DFT results

[M11] Rb3At2IBr3Cl3 (space group Cm): computed direct gap E_g,dir = 7.552 eV
[GGA-PBEsol] Cs2NaYBr6 (space group Fm-3m), constrained to the Cs2NaYCl6 lattice: computed direct gap E_g,dir = 4.053 eV
[HSE] AcScTeO6 (space group P312), +2% uniaxial strain along [0001], other dimensions held: computed direct gap E_g,dir = 4.839 eV, E(ε) − E(0) = 2.910 meV per atom, applied uniaxial stress (σ > 0 for tension) = 3.161 GPa
[DD-RSH-CAM] delafossite CuAlO2 (space group R-3m), (11-20)-plane biaxial strain: -3%, cell clamped out of plane: computed direct gap E_g,dir = 5.001 eV
[evGW0@r2SCAN] Mg2Zn2SSe3 (space group R3m), constrained to the Cd2Zn2SSe3 lattice: computed direct gap E_g,dir = 3.066 eV
[HSE] BeCd3Te4 (space group Amm2): computed direct gap E_g,dir = 1.827 eV
[HSE] cubic InP (space group F-43m), applied [110]–[001] shear of +3.6%: computed direct gap E_g,dir = 1.256 eV [observed: unstrained InP (F-43m): band gap = 1.35 eV (300 K)]
[HSE] ScInN2 (space group R3m), (0001)-plane biaxial strain: -1.5%, cell clamped out of plane: computed direct gap E_g,dir = 2.402 eV